Computed values

| Crystal | Space group | Method | Remark | Bulk over shear modulus | Longitudinal sound speed [km/s] | Transverse sound speed [km/s] | Mean sound speed [km/s] | Debye temperature [K] | Minimum lattice thermal conductivity [W/(m K)] |
|---|---|---|---|---|---|---|---|---|---|
| Au₂Ga | P2₁/m | r2SCAN meta-GGA | metallic, and in good metals electrons carry most of the heat | 4.83 | 3.13 | 1.26 | 1.43 | 161 | 0.45 |
| C₂₄H₄₂As₂Cl₂Pt | P-1 | r2SCAN+rVV10 | - | 2.62 | 3.06 | 1.54 | 1.73 | 244 | 0.77 |
| GdNiAl₂ | Cmcm | r2SCAN meta-GGA | metallic, and in good metals electrons carry most of the heat | 1.72 | 5.11 | 2.93 | 3.25 | 369 | 0.89 |
| BaBiNbO₆ | P-31c | r2SCAN meta-GGA | - | 2.61 | 4.55 | 2.29 | 2.57 | 300 | 0.78 |